Simulation summary

Formula & System & Functional & Remark & 0 K thermochemical limit for the reaction [eV] \\
\hline
F⁺ fragment ion production via e⁻ + NbOF3 → NbOF2 + F⁺ + 2e⁻ in the gas phase & - & B2GP-PLYP-D3(BJ)//ωB97X-D3(BJ) & not checked against measurements & 23.59 \\
electron ionization of gaseous Cu(OH)2 with neutral loss of Cu(OH) to leave OH⁺ and 2 free electrons & - & PBE0-D3(BJ)//ωB97X-D3(BJ) & not checked against measurements; the double hybrid and the other functionals disagree & 16.02 \\
gas-phase dissociative electron attachment e⁻ + SnMe2(SiH3) → SnMe(SiH3) + CH3⁻ & - & CCSD(T)//ωB97X-D3(BJ) & not checked against measurements & 1.73 \\
the gas-phase dissociative ionization e⁻ + Ir(SiH3) → Ir⁺ + SiH3 + 2 e⁻ & - & r²SCAN-D4//ωB97X-D3(BJ) & not checked against measurements; a ground state's spin is unsure & 11.98 \\
the gas-phase dissociative electron attachment e⁻ + Se(OH)(OiPr) → Se(OH) + OiPr⁻ & - & PBE0-D3(BJ)//ωB97X-D3(BJ) & not checked against measurements & 0.76 \\
gas-phase ion-pair formation e⁻ + AsEt2 → AsEt⁻ + C2H5⁺ + e⁻ & - & PBE0-D3(BJ)//ωB97X-D3(BJ) & not checked against measurements & 9.80 \\
the gas-phase dissociative ionization e⁻ + RuCp(CO) → Ru(CO) + Cp⁺ + 2 e⁻ & - & ωB97M-V//ωB97X-D3(BJ) & not checked against measurements & 11.88 \\
electron-attachment-induced NH2 loss from gas-phase SnCl(NH2) giving SnCl⁻ & - & PBE0-D3(BJ)//ωB97X-D3(BJ) & not checked against measurements & 1.79 \\
F⁺ fragment ion production via e⁻ + GaF3(C2H4) → GaF2(C2H4) + F⁺ + 2e⁻ in the gas phase & - & ωB97M-V//ωB97X-D3(BJ) & not checked against measurements & 22.71 \\
gas-phase ion-pair formation e⁻ + ZrPhCl3 → ZrCl3⁻ + Ph⁺ + e⁻ & - & ωB97M-V//ωB97X-D3(BJ) & not checked against measurements; a ground state's spin is unsure & 10.07 \\
electron-attachment-induced C2H4 loss from gas-phase Ir(C2H4)2 giving Ir(C2H4)⁻ & - & r²SCAN-D4//ωB97X-D3(BJ) & not checked against measurements; a ground state's spin is unsure & 1.70 \\
the gas-phase ion-pair formation e⁻ + Rh(thd) → Rh⁺ + thd⁻ + e⁻ & thd: 2,2,6,6-tetramethyl-3,5-heptanedionato & ωB97M-V//ωB97X-D3(BJ) & not checked against measurements; a ground state's spin is unsure; spin-contaminated; an atom's spin-orbit lowering may be too small & 7.83 \\
the gas-phase dissociative electron attachment e⁻ + BMe(NH2)2 → BMe(NH2)⁻ + NH2 & - & B2GP-PLYP-D3(BJ)//ωB97X-D3(BJ) & not checked against measurements & 5.46 \\
the gas-phase dissociative electron attachment e⁻ + AsHBr2 → AsHBr⁻ + Br & - & PBE0-D3(BJ)//ωB97X-D3(BJ) & not checked against measurements & 1.10 \\
the gas-phase dissociative ionization e⁻ + CClBr → CBr⁺ + Cl + 2 e⁻ & - & r²SCAN-D4//ωB97X-D3(BJ) & - & 12.36 \\
gas-phase dissociative ionization e⁻ + SiH3Et → SiH2Et + H⁺ + 2 e⁻ & - & PBE0-D3(BJ)//ωB97X-D3(BJ) & not checked against measurements & 17.36 \\
gas-phase dissociative ionization e⁻ + n-C4F9 → CF3CF2CF2CF⁺ (rearranged) + F + 2 e⁻ & parent molecule: nonafluorobutyl radical & B2GP-PLYP-D3(BJ)//ωB97X-D3(BJ) & not checked against measurements & 14.17 \\
F⁺ fragment ion production via e⁻ + TeF6 → TeF5 + F⁺ + 2e⁻ in the gas phase & - & ωB97M-V//ωB97X-D3(BJ) & not checked against measurements & 21.60 \\
H⁺ fragment ion production via e⁻ + ZrHF → ZrF + H⁺ + 2e⁻ in the gas phase & - & PBE0-D3(BJ)//ωB97X-D3(BJ) & not checked against measurements; a ground state's spin is unsure & 16.77 \\
dissociative attachment process e + CFBrI → I⁻ + CFBr in the gas phase & - & B2GP-PLYP-D3(BJ)//ωB97X-D3(BJ) & not checked against measurements & -1.54 \\
the gas-phase dissociative electron attachment e⁻ + SnH3(vinyl) → SnH3 + C2H3⁻ & - & CCSD(T)//ωB97X-D3(BJ) & not checked against measurements & 2.58 \\
the gas-phase ion-pair formation e⁻ + C3H8 → C2H5⁺ + CH3⁻ + e⁻ & parent molecule: propane & B2GP-PLYP-D3(BJ)//ωB97X-D3(BJ) & not checked against measurements & 11.79 \\
the gas-phase dissociative ionization e⁻ + TiCl3(OPh) → TiCl3⁺ + OPh + 2 e⁻ & - & r²SCAN-D4//ωB97X-D3(BJ) & not checked against measurements & 12.10 \\
the gas-phase dissociative ionization e⁻ + Pd(acac)2 → Pd(acac) + acac⁺ (rearranged) + 2 e⁻ & acac: acetylacetonato & r²SCAN-D4//ωB97X-D3(BJ) & not checked against measurements & 12.22 \\